Computed values

SrGeCO (R3m, rhombohedral) | PBEsol | average volume per atom: 18.2 A^3/atom
Fe3Co (Cmmm) | SevenNet-l3i5 (machine-learned potential) | E$_{form}$: 0.00 eV atom⁻¹
GaLuO$_{3}$ (C2/m, monoclinic) | SevenNet-0 (machine-learned potential) | Hill shear modulus: 54.46 GPa | aggregate Young's modulus Y (VRH): 143.7 GPa
HfMoTi2O8 (Cmmm) | SevenNet-l3i5 (machine-learned potential) (remark: without LO-TO splitting) | highest phonon wavenumber at q = 0 (without LO–TO splitting): 745 cm^-1